Computed values

formula & system & theory & remark & result \\
\hline
clean Mo(110) & C atom (bonded to 3 H and N; one of 4 alike) of intact adsorbed Mo(NtBu)2(NMe2)2, surface coverage 0.65 nm⁻² & r2SCAN on r2SCAN+rVV10 geometries & at best metastable, as a reacted form is lower & ground-state Bader charge of C 0.27 e; C Bader charge (core-hole state, incl. hole charge) -0.82 e; change in adsorbate Bader electron population from the ground state to the core-hole state (overestimates electron transfer) 0.60 \\
bare TiN (100) substrate & C atom (bonded to 2 H, N and C; C-N 1.45 Å, C-C 1.53 Å) of intact adsorbed Hf(NEtMe)4, surface coverage 0.56 nm⁻² & r2SCAN on r2SCAN+rVV10 geometries & the hole is probably overscreened in this small cell; a charge-transfer final state, so the main line may lie higher & C Bader charge (core-hole state, incl. hole charge) -0.74 e; change in adsorbate Bader electron population from the ground state to the core-hole state (overestimates electron transfer) 0.69 \\
clean Pt(111) & C atom (in CH2O; bonded to 2 H and O, and to Pt of the surface) of the adsorbed product of the step OMe* → H2C=O* + H* (earlier: OMe is adsorbed alone), surface coverage 0.94 nm⁻² & r2SCAN on r2SCAN+rVV10 geometries & the program warned about the relaxation's electronic state; the product may have lower forms & ground-state Bader charge of C 0.45 e; C Bader charge (core-hole state, incl. hole charge) -0.48 e; change in adsorbate Bader electron population from the ground state to the core-hole state (overestimates electron transfer) 0.87 \\
clean Ta(110) & C atom (in C2H5Zn; bonded to 3 H and C) of reacted ZnEt2 (split into C2H5Zn (on Ta) and C2H5 (on Ta)), surface coverage 0.81 nm⁻² & r2SCAN on r2SCAN+rVV10 geometries & other products may be lower & ground-state Bader charge of C -0.03 e \\
α-cristobalite SiO2(101) with 4.9 single silanols per nm² & C atom (in C5H7NiO2; bonded to H and 2 C) of the adsorbed product of the step O-H* + Ni(acac)2 → O-Ni(acac)* + Hacac, coverage 0.61 per nm² & r2SCAN on r2SCAN+rVV10 geometries & the product may have lower forms & ground-state Bader charge of C 0.15 e; C Bader charge (core-hole state, incl. hole charge) -1.24 e; change in adsorbate Bader electron population from the ground state to the core-hole state (overestimates electron transfer) 0.14 \\
bare monoclinic-phase ZrO$_2$ ($\bar{1}$11) substrate & C atom (in C2H5; bonded to 2 H and C, and to Zr of the surface; C-C 1.52 Å, C-surface Zr 2.27 Å) of the adsorbed product of the step ZnEt* → Zn* + Et* (earlier: ZnEt2 dissociates at its bond to Et), surface coverage 0.75 nm⁻² & r2SCAN on r2SCAN+rVV10 geometries & the product may have lower forms & ground-state Bader charge of C -0.33 e; C Bader charge (core-hole state, incl. hole charge) -1.17 e; change in adsorbate Bader electron population from the ground state to the core-hole state (overestimates electron transfer) 0.32 \\
bixbyite-phase In$_2$O$_3$(111) after hydroxylation, with 3.4 OH/nm² in bridging positions & C atom (in C4H12NSi; bonded to 3 H and C; one of 2 alike) of the adsorbed product of the step O-H* + SiH2(NEt2)2 → O-SiH2(NEt2)* + HNEt2, surface coverage 0.56 nm⁻² & r2SCAN on r2SCAN+rVV10 geometries & the product may have lower forms & ground-state Bader charge of C -0.03 e; C Bader charge (core-hole state, incl. hole charge) -1.10 e; change in adsorbate Bader electron population from the ground state to the core-hole state (overestimates electron transfer) 0.13; full span of initial-state C 1s XPS shifts within the set of like atoms (highest − lowest) 0.32 eV \\
Si(111), with one CH3 on each top Si atom & C atom (in CF2; bonded to 2 F, and to C and Si of the surface) of reacted CF2 (turned into C2H3F2 (with CH3 from the slab, on Si)), coverage 0.87 per nm² & r2SCAN on r2SCAN+rVV10 geometries & other products may be lower & ground-state Bader charge of C 0.51 e; C Bader charge (core-hole state, incl. hole charge) -0.05 e; change in adsorbate Bader electron population from the ground state to the core-hole state (overestimates electron transfer) 0.83 \\
bare GaN (10$\bar{1}$0) substrate & C atom (bonded to 2 F and C, and to N of the surface; one of 2 alike) of intact adsorbed hexafluorobutadiene, surface coverage 1.01 nm⁻² & r2SCAN on r2SCAN+rVV10 geometries & - & ground-state Bader charge of C 1.50 e; C Bader charge (core-hole state, incl. hole charge) 0.48 e; change in adsorbate Bader electron population from the ground state to the core-hole state (overestimates electron transfer) 0.86 \\
β-Si$_3$N$_4$(0001) termination carrying 6.0 NH$_2$ + 6.0 NH per nm² & C atom (in a molecule with no bond to the surface; bonded to 3 H and N; one of 6 alike) of intact adsorbed ZrCp(NMe2)3, surface coverage 0.67 nm⁻² & r2SCAN on r2SCAN+rVV10 geometries & - & ground-state Bader charge of C 0.39 e; C Bader charge (core-hole state, incl. hole charge) -0.75 e; change in adsorbate Bader electron population from the ground state to the core-hole state (overestimates electron transfer) 0.06; full span of initial-state C 1s XPS shifts within the set of like atoms (highest − lowest) 0.26 eV \\
hydroxylated monoclinic HfO2(001), with 7.6 bridging OH per nm² & C atom (in C11H24N3Zr; bonded to 3 H and N; one of 5 alike) of reacted ZrCp(NMe2)3 (turned into C11H24N3Zr (with H from the slab, on Hf and O)), coverage 0.95 per nm² & r2SCAN on r2SCAN+rVV10 geometries & other products may be lower & ground-state Bader charge of C 0.48 e; C Bader charge (core-hole state, incl. hole charge) -0.73 e; change in adsorbate Bader electron population from the ground state to the core-hole state (overestimates electron transfer) 0.19; full span of initial-state C 1s XPS shifts within the set of like atoms (highest − lowest) 0.90 eV \\
F/AlN(0001) at θ = 0.75 F per surface Al & C atom (bonded to 3 H and Al) of intact adsorbed AlMe2Cl, surface coverage 1.00 nm⁻² & r2SCAN on r2SCAN+rVV10 geometries & the slab has an unscreened polarization field; at best metastable, as a reacted form is lower; a bond of the surface opens & ground-state Bader charge of C -0.78 e; C Bader charge (core-hole state, incl. hole charge) -1.40 e; change in adsorbate Bader electron population from the ground state to the core-hole state (overestimates electron transfer) 0.11 \\